First-principles data

The (1 0 0) surface of Mg2Sn5 in No. 127 (10.4 Å thick) was studied in PBEsol, where its work function equals 4.07 eV.
The (0 0 1) surface of Ti2Ta2C3 in No. 12 (10.4 Å thick) was studied in PET-OMAD-S (machine-learned potential), where its surface energy equals 2.21 J/m2.
Within SevenNet-l3i5+D3(BJ) (machine-learned potential), YSc4Al3N8 in No. 160 is found to have a shear modulus (Hill average) of 116.1 GPa, a Young's modulus (Hill average) of 294.2 GPa, an elastic constant C11 of 359.9 GPa, an elastic constant C12 of 147.5 GPa, an elastic constant C13 of 108.7 GPa and an elastic constant C33 of 448.1 GPa.
The (1 0 0) surface of Rb5Au3O2 in No. 55 (7.3 Å thick) was studied in HISS, where its theoretical smallest direct gap equals 2.363 eV.
Within WC, calcium replacing yttrium in Y2WO6 in No. 136 (1-in-8 replacement) (remark: doubtful) is found to have a net spin moment of the cell of 0.158 μB and a largest spin moment on one atom of 0.022 μB.
Within MACE-MPA-0 (machine-learned potential), germanium replacing phosphorus in Ag3PSe4 in No. 31 (1-in-4 replacement) is found to have a substitution energy of -0.56 eV.
Within PBEsol, Zr2WVC4 in No. 160 is found to have an energy of formation of -0.53 eV/atom.
A neutral N interstitial in Pd2Te3 in R-3 (40-atom cell) was studied in r2SCAN, where its largest shift of a host atom equals 0.337 Å.
Tin replacing gallium in Hf4GaC2Se in No. 187 (1-in-4 replacement) was studied in PBEsol, where its density of states within about 0.4 eV of the Fermi level equals 0.235 states/eV per atom.
Within PET-OMat-S (machine-learned potential), a neutral W-on-Mo antisite in W3Mo in P4/mmm (32-atom cell, W-rich) is found to have a defect formation energy of 0.00 eV.
Ca3CuIn3Si2 in P31m was studied in LDA, where its density of states within about 0.4 eV of the Fermi level equals 0.286 states/eV per atom.
The (10-10) surface of Mg6PtAg2 in No. 164 (12.2 Å thick) was studied in MS-PBEl, where its work function equals 3.68 eV.
Within TASK, a sheet of Mg2Ga2S5 in P-3m1 (2 layers) is found to have a mean electron mass of 0.24 m_e.
Within MS2, an isolated sheet of 1T-HfS2 in No. 164 (thickness of 2 layers) is found to have an electron affinity of 5.16 eV.
Within PBEsol+DMFT, the neutral chlorine self-interstitial in MnCl4 in No. 13 (30-atom host supercell) is found to have a largest lasting moment of a d shell in the paramagnet of 4.032 μB and a largest instantaneous moment of a d shell of 4.132 μB.
Within r2SCAN, the (1 1 0) surface of Pt3Cu2 in No. 83 (12.9 Å thick) is found to have a density of states within about 0.2 eV of the Fermi level of 0.899 states/eV per atom.
Within r2SCAN, the (10-10) surface of MgPb2Se3 in No. 164 (7.2 Å thick) is found to have a theoretical smallest direct gap of 1.395 eV.
Within HSE06, the (10-11) surface of Y4Pd2Ag in No. 166 (12.6 Å thick) is found to have a density of states within about 0.2 eV of the Fermi level of 0.610 states/eV per atom.
γ-Ge3N4 in Fd-3m was studied in HSE06, where its theoretical band gap equals 3.45 eV.
Co3Pd in No. 194 was studied in MEAM (force field), where its bulk modulus equals 269 GPa.
Within HSE06, the (1 0 0) surface of YCu4Zn2 in No. 139 (15.9 Å thick) is found to have a theoretical band gap of 0.00 eV.
Within r2SCAN, a (10-10)-oriented film of CoPt (thickness ≈ 9 Å) is found to have a work function of 5.24 eV.
Within PBEsol, a neutral vacant zinc site (site 3 of 7) in MgZn7S5Se3 in No. 156 (48-atom supercell, elemental reference states) is found to have a defect formation energy of 3.90 eV.
Within optPBE-vdW, the (10-10) surface of Zr6CuAs2 in P-62m (6.4 Å film) is found to have a work function of 3.83 eV.